A surface Si atom (bonded to 4 Ni and Si, and to C of the adsorbate; level with the adsorbate-free surface's top heavy atom; one of 2 alike) beside reacted GaMe3 (split into CH3Ga (on Ni and Si) and 2 × CH3 (on Si)) on clean NiSi(010) (Pnma setting, b the shortest axis) (coverage 0.89 × 10¹⁴ cm⁻²) was studied in r²SCAN+rVV10 (remark: the thin slab distorts; the surface is metastable, as it has a lower form; other products may be lower), where its shortest bond length Si-Ni equals 2.29 Å, its longest bond length Si-Ni equals 2.40 Å, its bond length Si-Si equals 2.52 Å and its bond length Si-C (to the adsorbate) equals 1.90 Å.